Computed values

Within r2SCAN+rVV10, the Ni<sub>i</sub> defect in tetragonal ordered AlSb<sub>0.5</sub>As<sub>0.5</sub> in P-4m2 (an ordered alloy) is found to have a minimum Ni–Al interatomic distance in charge state +2 of 2.69 Å.